DFT results

[DFT-LDA] CuInP₂S₆-type CuGaP₂Se₆ monolayer, uniform polarization reversal at fixed lattice (remark: not checked against measurements): switching barrier = 22.13 meV per 10-atom cell